{"compound": "kesterite-type MgCu2SnSe4", "method": "HSE06 hybrid DFT", "theoretical gap between filled and empty levels [eV]": 1.095}
{"compound": "CdHg6Te7", "space_group": "Cm", "system": "I substituting for Te (site 2 of 7), 1 in 21", "method": "HSE06 hybrid DFT", "theoretical gap between filled and empty levels [eV]": 0.000}
{"compound": "stannite Cu2ZnGeS4", "space_group": "I-42m", "method": "BEEF-vdW", "theoretical gap between filled and empty levels [eV]": 0.364}
{"compound": "Rb2TeAt6", "space_group": "I4/m, No. 87", "system": "neutral At on the Te site, supercell of 36 atoms", "method": "HSE06 hybrid DFT", "theoretical gap between filled and empty levels [eV]": 0.719, "net spin moment of the cell [μB]": 1, "largest spin moment on one atom [μB]": 0.303}
{"compound": "hafnium triselenide (HfSe3)", "space_group": "P21/m, No. 11", "system": "In substitutional on Se (site 2 of 3), substituted fraction x = 1/24", "method": "HSE06+D3(BJ)", "theoretical gap between filled and empty levels [eV]": 0.000}
{"compound": "Cu2HgSnS4", "space_group": "I-42m", "system": "Ge substituting for Sn, 1 in 4", "method": "GGA-PBEsol", "theoretical gap between filled and empty levels [eV]": 0.000}
{"compound": "zinc-blende mercury selenide", "system": "B substitutional on Hg, x_B = 25%", "method": "r2SCAN+D3(BJ)", "theoretical gap between filled and empty levels [eV]": 0.000}
{"compound": "Pb3SnSe4", "space_group": "Pmn21", "method": "GGA-PBEsol", "theoretical gap between filled and empty levels [eV]": 0.096}